## CNH* dissociation to CN* and H* on the Mo/N termination of β-Mo$_2$N(001)
RPBE//rev-vdW-DF2 results
remark: the program warned about an electronic state
activation barrier from the adsorbed reactant: 0.85 eV

## cyclo[C(CH$_2$CH$_3$)CH$_2$CH$_2$CHCHCH]* + * → cyclo[C(CH$_2$CH$_3$)CH$_2$CHCHCHCH]* + H* over Ru(0001)
r²SCAN+rVV10//rev-vdW-DF2 results
remark: not checked against measurements
reaction energy (each species adsorbed separately): -0.85 eV

## wurtzite GaN in P63mc, As on N's site next to O on N's site, charge +1, atom: O with 4 Ga at 2.00 to 2.03 Å, part of the defect
r²SCAN ΔSCF results
remark: such values missed their lab check
core-level O 1s binding-energy shift (relative to O on N's site at charge +1): -0.09 eV
initial-state part of the O 1s shift (relative to O on N's site at charge +1): -0.05 eV
final-state (screening) part of the O 1s shift (relative to O on N's site at charge +1): -0.04 eV

## tetragonal (P42/nmc) HfO2 with Ni on 9.38% of the cation sites and compensating vacancies on 4.69% of the O sites, stress-free, one quasi-random Hf29Ni3O61 cell
r²SCAN results
remark: the same calculation in r2SCAN+rVV10 missed its lab check; the tetragonal cell is distorted, and is tetragonal only on average
energy relative to the polar Pca21 phase: -12.4 meV per formula unit

## the reaction SiCl3N(CH3)2* → SiCl2N(CH3)2* + Cl* on Co/Si-terminated CoSi(100)
harmonic transition-state theory on RPBE//rev-vdW-DF2 results
remark: DFT didn't follow the whole path
log10 of the backward rate constant in s⁻¹ (300 °C, per site at unit coverages): -1.7
log10 of the reaction probability per collision from the gas (300 °C): -14.5

## Ni, substitutional Zn
RPBE results
local moment on the solute: -0.1 μB
change in the total moment from the defect: -1.7 μB

## HOCHCH$_2$OH⁺ formation from gas-phase HOCH$_2$CH$_2$OH (e⁻ + HOCH$_2$CH$_2$OH → HOCHCH$_2$OH⁺ + H + 2e⁻), parent molecule: ethylene glycol
CCSD(T)//ωB97X-D3(BJ) results
thermochemical threshold energy at 0 K: 10.66 eV

## CO$_2$ bound to hydroxylated bixbyite-phase Y$_2$O$_3$(111), areal density of bridging OH 3.1/nm², coverage 0.52 per nm², intact
r²SCAN+rVV10 results
shortest bond from adsorbate C to surface Y: 2.71 Å
shortest bond from adsorbate O to surface Y: 2.37 Å
shortest bond from adsorbate C to surface O: 1.36 Å
largest change in C-O bond length on adsorption: 0.106 Å

## additional Cl atom in a-TaN, in one cell, at the most stable site, with nearby atoms Ta 2.48, Ta 2.49, Ta 2.50, N 2.71, N 2.79, N 2.81, Ta 3.02 Å away, without zero-point energy
r²SCAN results
remark: not checked against measurements; a most stable site has a host atom moved to another place, and a lower one may have been missed; a learned potential made the glass
solution energy at the most stable site (per atom, from Cl2 gas): -0.81 eV

## an O vacancy holding one H in amorphous In-Ga-Zn oxide (In:Ga:Zn = 10:1:1), 18 sampled sites that can trap electrons, Fermi level at the conduction band minimum
r²SCAN results
remark: a learned potential made the glass; not checked against measurements
share of sites whose stable charge is +1: 100 %

## SrAu$_2$In$_2$ in Pnma, r2SCAN structure, axes b < a < c
LAK + Boltzmann transport with a constant mean free path results
remark: the same calculation in r2SCAN missed its lab check
apparent carrier density from the size of the mean Hall coefficient at 295 K: 10.7 ×10²² cm⁻³
Hall mobility at 295 K per nm of mean free path: 0.279 cm²/(V s)

## Zr–Cd pair (neutral atoms, isolated), lowest electronic state found
scalar-relativistic r²SCAN results
highest occupied orbital energy (2.2 Å apart): -3.79 eV
highest occupied orbital energy (2.4 Å apart): -3.69 eV
highest occupied orbital energy (2.6 Å apart): -3.61 eV
highest occupied orbital energy (2.8 Å apart): -3.54 eV

## Si, N interstitial defect, net spin 1 μB at charge 0 and 0 μB at charge -1, in a metastable form at charge -1
HISS + one-dimensional multiphonon theory with HSE06 coupling results
remark: such values missed their lab check badly, and real capture can be far faster
direct multiphonon capture cross-section at 300 K (electron capture at charge 0): 1.1e-14 cm²

## Mo on Zr's site in free-standing monolayer 1T-ZrSe2
r²SCAN+rVV10 results
remark: a lower bound, as the guest's own compounds aren't counted; not checked against measurements
formation energy when neutral (Zr-rich, with Mo from bcc Mo): 3.89 eV
formation energy when neutral (Se-rich, with Mo from bcc Mo): -0.60 eV

## S substituting for Sc at the Σ5 (310)[001] symmetric tilt grain boundary in L1_2-Al$_3$Sc, one solute atom per 1.06 nm²
PBEsol results
remark: not checked against measurements; the solute relaxes over 1 Å off that site
segregation energy from a substitutional site in bulk Al3Sc (negative if bound) (most stable site): -1.64 eV

## amorphous In-Ga-Zn oxide (In:Ga:Zn = 2:2:1), Ga atom (bonded to 4 O at 1.84 to 1.87 Å) (the higher in coupling of 2 such), defect-free, quenched sample 5
r²SCAN with semicore states results
remark: such values missed their lab check; a learned potential made the glass
quadrupole coupling C_Q of ⁷¹Ga: 10.8 MHz

## silanol-terminated SiO$_2$(101) in the α-cristobalite structure, α$_{OH}$ = 4.9 OH/nm² (single silanols only), reaction O-Hf(C5H5)(NMe2)(OH)* + H2O → O-Hf(C5H5)(OH)2* + HNMe2 (co-reactant's ligand exchange; following O-H* + HfCp(NMe2)3 → O-Hf(C5H5)(NMe2)2* + HNMe2 and then O-Hf(C5H5)(NMe2)2* + H2O → O-Hf(C5H5)(NMe2)(OH)* + HNMe2; the grafted Hf is bonded to one O of the surface), 1.63 nm² cell
r²SCAN+rVV10 results
length of the new Hf-O bond in the product: 1.98 Å
length of the new H-O bond in the product: 0.98 Å

## Al in Fm-3m, O migration by the interstitial mechanism, at the highest saddle for diffusion in three dimensions, O next to 4 Al
r²SCAN results
vibrational energy ħω of O in the fixed host (lower of two modes across the path): 36 meV
vibrational energy ħω of O in the fixed host (higher of two modes across the path): 77 meV

## a free-standing (-111) film of 6 cation layers cut from monoclinic (P21/c) ZrO2, bare, doped with 2 N for O and 1 O vacancy per 44 Å² cell, dopants in the outermost cation layer
LDA on r²SCAN+rVV10 geometries results
remark: not checked against measurements
solution energy (taking up NH3 and giving off H2O): 2.625 eV per N
change on doping in the vacuum-level step (face near the dopants minus far face): -0.83 eV

## gaseous Ga(NH2), name: amidogallium
binary-encounter-Bethe (BEB) theory on Hartree-Fock orbitals with an ωB97M-V threshold results
remark: not checked against measurements
peak total electron-impact ionization cross section: 5.89 Å²
electron energy at the peak of the ionization cross section: 71 eV

## C15 MgCu$_2$
r²SCAN + Boltzmann transport results
remark: this method missed its lab check
phonon-limited resistivity at 295 K: 4.48 μΩ cm
phonon-limited resistivity at 373 K: 5.81 μΩ cm
phonon-limited resistivity at 673 K: 11.0 μΩ cm

## single missing O atom in a stack of amorphous ZrO$_2$ between two TiN(001) electrodes with 5.2 further O atoms per nm², 6.0 Å from the electrode's outer plane at interface 1, in the amorphous ZrO2, at a site bonded to 3 Zr, 8.6×10¹³ per cm²
HSE06 results
remark: one site in one model; the defect moves or rebonds away from this site; includes another atom's leaving its site; includes a wider rearrangement of the stack; a lone defect's would differ; not checked against measurements
formation energy at the electrode's Fermi level (against O2 molecules): 3.73 eV
scavenging energy to move this site's O into the electrode (negative if favourable) (on an inner site of the electrode's N, which is pushed towards the interface or into it): 3.56 eV
scavenging energy to move this site's O into the electrode (negative if favourable) (in a vacancy of N that the electrode already has): -0.61 eV
energy to move this site's O to the nearer interface (negative if favourable): 2.60 eV

## gas-phase dissociative electron attachment e⁻ + TaCl4(NHMe) → TaCl4 + NHMe⁻
ωB97M-V//ωB97X-D3(BJ) results
remark: not checked against measurements
thermochemical threshold energy at 0 K: 2.97 eV

## pristine α-Al$_2$O$_3$(0001), Al atom (bonded to 3 C, and to 3 O of the surface) of intact adsorbed AlMe3, coverage 0.73 per nm²
PBEsol ΔSCF on r²SCAN+rVV10 geometries results
remark: not checked against measurements; at best metastable, as a reacted form is lower
core-level Al 2p3/2 binding-energy shift (relative to Al bonded to 3 C in gaseous AlMe3): 0.31 eV